First-principles data

Pb2Se11 (P21212) by r2SCAN+rVV10 → density 5.84 g/cm^3, ΔE vs. competing phases 24 meV/atom, E_coh 2.95 eV/atom
lanthanum oxyiodide (Imm2) by r2SCAN+rVV10 → density 5.84 g/cm^3, ΔE vs. competing phases 29 meV/atom, E_coh 5.92 eV/atom, electronic density of states at the Fermi level N(E_F) 0.00 per eV per atom
Li2Pt (P6/mmm) by DFT (r2SCAN) → density 8.68 g/cm^3, ΔE vs. competing phases -53 meV/atom, E_coh 3.50 eV/atom, electronic density of states at the Fermi level N(E_F) 0.22 per eV per atom
Sr5Ca4MgTe10 (P2/m) by DFT (r2SCAN) → density 4.47 g/cm^3, ΔE vs. competing phases 23 meV/atom, E_coh 3.96 eV/atom
Cs2Al2OSe3 (P-1) by DFT (r2SCAN) → density 3.68 g/cm^3, ΔE vs. competing phases 97 meV/atom, E_coh 4.08 eV/atom
Sn2As3P (Imm2) by DFT (r2SCAN) → density 5.05 g/cm^3, ΔE vs. competing phases 24 meV/atom, E_coh 3.11 eV/atom
Sr3Ir2O8 (P21/m) by DFT (r2SCAN) → density 6.67 g/cm^3, ΔE vs. competing phases 81 meV/atom, E_coh 5.17 eV/atom
Mo2IrB6 (Cmcm) by DFT (r2SCAN) → density 8.89 g/cm^3, ΔE vs. competing phases -11 meV/atom, E_coh 6.54 eV/atom, electronic density of states at the Fermi level N(E_F) 0.21 per eV per atom
PtAu4H (P-3m1) by r2SCAN+D4 → density 18.38 g/cm^3, electronic density of states at the Fermi level N(E_F) 0.254 per eV per atom
Dy5S4F7 (I4/mmm) by r2SCAN+rVV10 → density 7.72 g/cm^3
TiTc3 (Fm-3m) by DFT (r2SCAN) → density 9.77 g/cm^3, ΔE vs. competing phases 56 meV/atom, E_coh 6.13 eV/atom, electronic density of states at the Fermi level N(E_F) 0.70 per eV per atom
SnMoO4 (Pnna) by DFT (r2SCAN) → density 5.54 g/cm^3, ΔE vs. competing phases 116 meV/atom, E_coh 5.25 eV/atom